DFT results

| formula | symmetry | case | theory | remark | result |
|---|---|---|---|---|---|
| TaRh2 | Pnma, orthorhombic | (210) facet | r2SCAN | - | work function 4.80 eV |
| Cu2SiO3 | Cmc21, orthorhombic | - | Boltzmann equation in r2SCAN | - | coherence fraction κC/(κP + κC) at 300 K from r2SCAN BTE calculations 9.52 %; κph anisotropy ratio (max/min, 300 K, r2SCAN-BTE) 1.67; minimum over directions of the r2SCAN lattice thermal conductivity (LTC) at 300 K 2.83 W/mK; ⟨Γ/ω⟩ (phonon BTE, r2SCAN, 300 K) 2.76 %; mean κ_lat at T = 300 K obtained by solving the phonon Boltzmann equation with r2SCAN force constants 3.72 W/mK |
| Ga4GeAs2Te | I-42m, tetragonal | - | r2SCAN+rVV10 | - | crystallographic density Dx 5.38 g/cc; decomposition energy ΔEd (compound minus competing phases) 15 meV atom⁻¹; cohesive energy per atom 3.42 eV atom⁻¹ |
| Sr2LaBeO5 | Pnma, orthorhombic | - | HSE06 | - | calculated minimum direct band gap 0.98 eV |
| Fe3Co7 | C2/m, monoclinic | - | r2SCAN | - | bulk modulus K 201 GPa |
| CaRh6As4 | P-6m2, hexagonal | (30-31) facet | r2SCAN | - | surface energy σ 1.40 J/m2 |
| Bi3TaO7 | P-1, triclinic | - | r2SCAN+rVV10 | - | modulus of elasticity in shear 39 GPa; Young's modulus (Y) 101 GPa |
| Mn2V3O8 | C2/m, monoclinic | - | r2SCAN+U | - | lowest zone-center optical phonon frequency 136 cm^-1 |
| Gd2Co2Al | Immm, orthorhombic | - | r2SCAN+DMFT at 600 K with a fixed double counting | - | relative change in resistivity for a tenfold reduction in the assumed scattering rate 84 % |
| K2Ca2Si2O7 | C2/m, monoclinic | - | r2SCAN | - | modulus of elasticity in shear 33 GPa; Young's modulus (Y) 86 GPa |
| YGe2 | Cmmm, orthorhombic | (170) facet | r2SCAN | - | surface energy σ 0.71 J/m2 |
| AcBN2 | P-1, triclinic | - | r2SCAN | - | bulk modulus K 118 GPa |
| BaAu3Bi3 | P63/m, hexagonal | - | r2SCAN, with independent particles | - | extinction coefficient k of the film at 193 nm 1.82; n_film(193 nm) 1.24; film thickness required to reach an optical density of 3 at 193 nm 61 nm |
| K3Pd2O4 | Cmcm | - | r2SCAN | - | modulus of elasticity in shear 17 GPa; Young's modulus (Y) 45 GPa |
| Tb3CuSnSe7 | P63, hexagonal | - | HSE06 | 4f levels left out | calculated bandgap 1.97 eV |
| Ag4SbSe5 | I4/m | - | r2SCAN | - | Fermi velocity (RMS average) 4.88 10⁵ m/s; plasma energy along the a direction 3.07 eV; plasma frequency along the b axis 3.07 eV; unscreened plasma frequency along c 4.72 eV |
| BaCaSn | Pnma, orthorhombic | temperature: 300, mass of: Ca, mass: 87.6 | Boltzmann equation in r2SCAN+rVV10, with Ca's mass set to 87.6 | - | relative coherence contribution to the lattice thermal conductivity at 300 K (BTE, r2SCAN, one element's mass changed) 6.17 %; Γ_4ph/Γ_total of heat-carrying phonons at 300 K (r2SCAN, BTE, mass of one element changed) 7.7 %; κ-weighted median phonon MFP at 300 K with mass substitution on one element (Boltzmann transport, r2SCAN meta-GGA) 22.6 nm; BTE-calculated LTC along the a axis at 300 K using r2SCAN with one element assigned a different mass 1.40 W/mK; r2SCAN lattice thermal conductivity κ_lat in the b direction at 300 K from the Boltzmann transport equation with one element's mass altered 1.84 W/mK; c-axis lattice thermal conductivity at 300 K from the Boltzmann transport equation in r2SCAN with the atomic mass of one element altered 1.49 W/mK |
| Pt3Au2 | R-3m, rhombohedral | - | r2SCAN | - | spin polarization of the current (negative for minority spin) 0.00 %; smallest principal value of the plasma frequency tensor 5.84 eV; largest principal value of the plasma frequency tensor 7.19 eV; product of bulk resistivity and electron mean free path 6.6 10⁻¹⁶ Ω m²; best-axis ρλ product 5.7 10⁻¹⁶ Ω m²; ρλ along the worst axis 10.1 10⁻¹⁶ Ω m² |
| Ca4ZnO5 | C2/m, monoclinic | carriers: both | HSE06 | - | HSE06 electron effective mass along the lightest direction 0.40 m_e; largest principal electron effective mass (HSE06) 0.48 m_e; assured electron density-of-states effective mass (HSE06) 0.42 m_e; electron Fermi-surface complexity factor calculated with the HSE06 hybrid functional 1; assured Fermi surface complexity factor for electrons from HSE06 1; HSE06 minimum direct CB1–CB2 splitting near the CBM 1.71 eV |
| CaNiSn3 | I4mm, tetragonal | (001) facet, no spin | r2SCAN | - | surface energy σ 0.74 J/m2 |
| SrYScTe4 | P2/m | - | r2SCAN | - | LTC in the direction of easiest heat flow at 300 K from the phonon Boltzmann equation at the r2SCAN level 3.32 W/mK |
| stannite-type CZGeSe | - | - | Boltzmann equation in r2SCAN | - | mean relative phonon linewidth at 300 K (r2SCAN) 2.3 % |
| Cu3Mg2AsO6 | R-3c | - | HSE06 | - | calculated bandgap 2.57 eV |
| BaPt2Sn2 | P21/m, monoclinic | - | r2SCAN | - | magnetic moment per atom 0.00 μB per atom |
| dirubidium pentafluoroaluminate | P4/mmm, tetragonal | - | rev-vdW-DF2 | - | magnetic moment per atom 0.00 μB per atom |
| kesterite-type copper magnesium tin selenide | - | (110) facet | r2SCAN | - | surface energy σ 0.75 J/m2 |
| ZrCu5 | F-43m | wavelength: 633, thickness: 10 | PBEsol | - | color coordinate b* 3; C* 5; solar absorptance of a flat surface 38 %; visible light transmission (VLT) at 10 nm film thickness 22 %; width of the photon-energy interval showing hyperbolic behaviour 0.00 eV; ΔR between polarizations at 633 nm 0 points |
| CuAl5Se8 | F-43m, cubic | - | r2SCAN | - | bulk modulus K 77 GPa |
| HfTa3C4 | Pm-3m, cubic | - | r2SCAN, for the best-conducting or the mean polarisation | above a zero of ε1 at 2.38 eV that is too damped to count | lowest plasmon excitation energy (polarization-averaged or polarized along the best-conducting direction) 22.99 eV |
| Cu2ZnGeTeS3 | Cm, monoclinic | - | r2SCAN | - | κL along a at 300 K (BTE, r2SCAN) 7.34 W/mK; lattice thermal conductivity along the b axis at 300 K (BTE, r2SCAN) 5.88 W/mK; κph ∥ c (300 K, BTE, r2SCAN) 6.63 W/mK; phonon MFP at 50% of cumulative κL at 300 K from the Boltzmann transport equation with r2SCAN 133.6 nm; r2SCAN-BTE orientationally averaged lattice thermal conductivity at 300 K in the isotopically pure limit 6.62 W/mK; Γ_4ph/Γ_total of heat-carrying phonons at 300 K (r2SCAN, BTE) 12.5 % |
| Cs3ErTe3 | C2/m, monoclinic | - | HSE06 | 4f levels left out | calculated bandgap 2.86 eV |
| BaAs2 | Pc, monoclinic | - | HSE06 | - | BTE-calculated a-axis lattice thermal conductivity κL at T = 300 K at the HSE06 level 0.36 W/mK; lattice thermal conductivity along the b axis at 300 K from the Boltzmann transport equation with HSE06 0.31 W/mK; lattice thermal conductivity along the c axis at 300 K (BTE, HSE06) 0.40 W/mK; phonon MFP at 50% of cumulative κL at 300 K from the HSE06 Boltzmann transport equation 2.6 nm; directionally averaged lattice thermal conductivity κL of the isotopically pure crystal at 300 K from the HSE06 phonon BTE 0.36 W/mK; proportion of heat-carrying phonon scattering due to 4-phonon interactions at 300 K (Peierls-Boltzmann equation, HSE06 hybrid functional) 20.0 % |